BiMoO<sub>4</sub> [#14] by r²SCAN+rVV10 => cell volume per atom 13.5 Å^3/atom
STi<sub>2</sub>Zr [#63] by r2SCAN meta-GGA => cell volume per atom 16.4 Å^3/atom
Cs12PdIr3F28 [Immm] by r2SCAN meta-GGA => cell volume per atom 20.5 Å^3/atom
CdCl<sub>8</sub>Tl<sub>2</sub> [#12] by r²SCAN+rVV10 => cell volume per atom 27.0 Å^3/atom
pyrochlore Hf<sub>2</sub>La<sub>2</sub>O<sub>7</sub> by HSE06 hybrid DFT => cell volume per atom 14.2 Å^3/atom
La8TiIr24Al15 [Cmm2] by r2SCAN meta-GGA => cell volume per atom 17.6 Å^3/atom
CdHgMg<sub>2</sub>Se<sub>4</sub> [#115] by r²SCAN+rVV10 => cell volume per atom 27.4 Å^3/atom
Ac2InTe [Cmcm] by r²SCAN+rVV10 => cell volume per atom 36.8 Å^3/atom
Ir<sub>3</sub>Nd<sub>5</sub> [#130] by r2SCAN meta-GGA => cell volume per atom 25.9 Å^3/atom
O<sub>5</sub>TeZn<sub>2</sub> [#15] by r²SCAN+rVV10 => cell volume per atom 11.1 Å^3/atom
Co<sub>2</sub>Ta<sub>3</sub>Ti [#42] by r2SCAN meta-GGA => cell volume per atom 15.1 Å^3/atom
AsSSc<sub>2</sub> [#166] by r2SCAN meta-GGA => cell volume per atom 19.1 Å^3/atom